DFT results

When extra H atom at an interstitial site near the amorphous Y₂O₃/amorphous SiO₂ interface (host a-SiO₂, depth from interface 1: 2.0 Å, bonded neighbors: 1 O at q = +1, 1 Si at q = -1) is calculated with DFT (r2SCAN) (remark: one site in one model; a metastable level in HSE06; includes a wider rearrangement of the stack; the H stays a proton, with its electrons on the stack's own atoms; not converged with the cell's size; the same calculation in HSE06 missed its lab check), the trap energy ET − EV for the 0/-1 transition, with respect to the a-Y₂O₃ valence band is 0.63 eV.